Within r2SCAN ΔSCF on r2SCAN+rVV10 geometries, an N atom (in C10H31N5Ta, which has no bond to the surface; bonded to H, 2 C and Ta; donating an H bond to O) of reacted Ta(NMe2)5 (turned into C10H31N5Ta (with H from the slab, with no bond to the surface)) on OH- and NH-covered beta-phase Si3N4(0001) (6.0 and 6.0 per nm², respectively) (adsorption density 0.67 nm⁻²) (remark: its lab check passed, but had no case like this; the surface is metastable, as it has a lower form; other products may be lower) is found to have a N 1s core ionization energy (relative to the vacuum level of the surface with no adsorbate, calibrated using one experimental peak) of 405.15 eV, a nitrogen 1s core-electron binding energy shift (ΔCEBE) from the same level in the substrate of 2.32 eV, an initial-state contribution to the substrate-referenced nitrogen 1s binding-energy shift of 1.65 eV and a N 1s XPS shift due to final-state effects, measured from the substrate's own peak of 0.67 eV.

An N atom (bonded to 3 C and Al) of intact adsorbed AlH3(NMe3) on hydroxylated alpha-phase Al2O3 (0001) with 15.3 × 10¹⁴ bridging OH groups per cm² (adsorption density 0.73 nm⁻²) was studied in HSE06 ΔSCF on r2SCAN+rVV10 geometries (remark: its lab check passed, but had no case like this), where its N 1s core ionization energy (relative to the vacuum level of the surface with no adsorbate, calibrated using one experimental peak) equals 404.96 eV.

An N atom (in C9H17N2Zr; bonded to 2 C and Zr; one of 2 alike) of the adsorbed product of the step Si-H* + ZrCp(NMe2)3 → Si-Zr(C5H5)(NMe2)2* + HNMe2 on Si0.5Ge0.5(100)-(2×1), with one H on each dimer atom (coverage 0.82 per nm²) was studied in PBEsol ΔSCF on r2SCAN+rVV10 geometries (remark: its lab check passed, but had no case like this; one random arrangement of the alloy; the product may have lower forms), where its N 1s core ionization energy (relative to the vacuum level of the surface with no adsorbate, calibrated using one experimental peak) equals 402.84 eV.

An N atom (in C2H7InNO; bonded to 2 C and In, and to Zn of the surface) of the adsorbed product of the step O-In(NMe2)2* + H2O → O-In(NMe2)(OH)* + HNMe2 (earlier: In(NMe2)3 monomer binds at O-H and loses NMe2 as HNMe2) on ZnO(0001) (wurtzite, hydroxylated, 5.6 bridging OH/nm²) (adsorption density 0.92 nm⁻²) was studied in PBEsol ΔSCF on r2SCAN+rVV10 geometries (remark: its lab check passed, but had no case like this; the slab has an unscreened polarization field; the slab's own field lowers the top's lines by roughly 0.2 eV against the substrate's; the product may have lower forms), where its N 1s core ionization energy (relative to the vacuum level of the surface with no adsorbate, calibrated using one experimental peak) equals 401.79 eV.

Within HSE06 ΔSCF on r2SCAN+rVV10 geometries, an N atom (bonded to 2 C and Hf, and to Hf of the surface; one of 2 alike) of intact adsorbed Hf(NMe2)4 on bare (001) surface of monoclinic HfO2 (adsorption density 0.95 nm⁻²) (remark: its lab check passed, but had no case like this; the surface is metastable, as it has a lower form; partly dissociated, with a bond stretched by over 18%; includes a rearrangement of the slab) is found to have a N 1s core ionization energy (relative to the vacuum level of the surface with no adsorbate, calibrated using one experimental peak) of 403.24 eV.

A surface N atom (bonded to 2 H and Al, and to Hf of the adsorbate; donating 2 H bonds to N; 0.1 Å above the adsorbate-free surface's top heavy atom) beside intact adsorbed Hf(NMe2)4 on AlN(10-10) with 1 ML of NH2 on Al and 1 ML of H on N (1 ML = one per top-layer atom of that element) (adsorption density 1.08 nm⁻²) was studied in PBEsol ΔSCF on r2SCAN+rVV10 geometries (remark: its lab check passed, but had no case like this), where its N 1s core ionization energy (relative to the vacuum level of the surface with no adsorbate, calibrated using one experimental peak) equals 401.87 eV and its nitrogen 1s core-electron binding energy shift (ΔCEBE) from the same level in the substrate equals 0.93 eV.

An N atom (in Cl3H2NW; bonded to 2 H and W) of the adsorbed product of the step O-WCl4* + NH3 → O-WCl3(NH2)* + HCl (earlier: WCl5 binds at O-H and loses Cl as HCl) on SiO2(101) (α-cristobalite, single SiOH: 4.9 nm⁻²) (adsorption density 0.61 nm⁻²) was studied in PBEsol ΔSCF on r2SCAN+rVV10 geometries (remark: its lab check passed, but had no case like this; the product may have lower forms), where its N 1s core ionization energy (relative to the vacuum level of the surface with no adsorbate, calibrated using one experimental peak) equals 404.35 eV.

Within r2SCAN ΔSCF on r2SCAN+rVV10 geometries, a surface N atom (bonded to 3 Ga, and to Ti of the adsorbate; 0.1 Å below the adsorbate-free surface's top heavy atom; one of 2 alike) beside intact adsorbed TiCl4 on clean (10-10)-oriented GaN surface (adsorption density 1.01 nm⁻²) (remark: its lab check passed, but had no case like this; partly dissociated, with a bond stretched by over 18%) is found to have a N 1s core ionization energy (relative to the vacuum level of the surface with no adsorbate, calibrated using one experimental peak) of 401.84 eV, a nitrogen 1s core-electron binding energy shift (ΔCEBE) from the same level in the substrate of 0.05 eV, an initial-state contribution to the substrate-referenced nitrogen 1s binding-energy shift of 0.20 eV and a N 1s XPS shift due to final-state effects, measured from the substrate's own peak of -0.15 eV.

Within r2SCAN ΔSCF on r2SCAN+rVV10 geometries, a surface N atom (bonded to 5 Ti, and to Zr of the adsorbate; 0.1 Å above the adsorbate-free surface's top heavy atom) beside the adsorbed product of the step Zr(NMe2)4 → Zr(NMe2)3* + NMe2* on clean (100)-oriented TiN surface (adsorption density 0.86 nm⁻²) (remark: its lab check passed, but had no case like this; the program warned about the relaxation's electronic state; the product may have lower forms) is found to have a N 1s binding energy (referenced to the Fermi level, calibrated to one measured line) of 397.46 eV, a nitrogen 1s core-electron binding energy shift (ΔCEBE) from the same level in the substrate of 0.24 eV, an initial-state contribution to the substrate-referenced nitrogen 1s binding-energy shift of 0.23 eV and a N 1s XPS shift due to final-state effects, measured from the substrate's own peak of 0.01 eV.

An added N atom (bonded to 3 Si at 1.77 to 1.78 Å; 0.9 Å into the 4H-SiC from the interface at the C face (000-1) of 4H-SiC) at a C dangling bond (backed by three Si) with N in place of the C (charge 0; 0.9 Å into the 4H-SiC from the interface at the C face (000-1) of 4H-SiC) in a stack of SiO2 on 4H-SiC(0001) and (000-1) was studied in r2SCAN ΔSCF on HSE06 geometries (remark: atoms' shifts narrowly missed their lab check; one small model of the interface), where its N 1s BE (vs. 4H-SiC VBM, calibrated to one measured line) equals 396.41 eV.

Within HSE06 ΔSCF on r2SCAN+rVV10 geometries, an N atom (in C11H24N3Zr; bonded to 2 C and Zr; N-C 1.44 to 1.45 Å, N-Zr 2.02 Å) of reacted ZrCp(NMe2)3 (turned into C11H24N3Zr (with H from the slab, on O)) on hydroxylated anatase TiO2(001), with 4.7 terminal OH per nm² (coverage 0.78 per nm²) (remark: its lab check passed, but had no case like this; the real surface's full reconstruction is left out; other products may be lower) is found to have a N 1s core ionization energy (relative to the vacuum level of the surface with no adsorbate, calibrated using one experimental peak) of 402.86 eV.

An N atom (bonded to 3 C and Al) of intact adsorbed AlH3(NMe3) on bare Rh(111) surface (adsorption density 1.01 nm⁻²) was studied in r2SCAN ΔSCF on r2SCAN+rVV10 geometries (remark: its lab check passed, but had no case like this; partly dissociated, with a bond stretched by over 18%; the hole is probably overscreened in this small cell), where its N 1s binding energy (referenced to the Fermi level, calibrated to one measured line) equals 402.25 eV.